DFT results

- Al3BP4 in P-43m: WC (remark: doubtful: it includes the strain energy of another functional's geometry) mixing enthalpy with respect to F-43m BP and F-43m AlP 159.3 meV atom⁻¹
- AlBP2 in P-4m2: revPBE+D3 (remark: doubtful: the cell and its end members may not have kept one structure) mixing enthalpy with respect to F-43m BP and F-43m AlP 252.9 meV atom⁻¹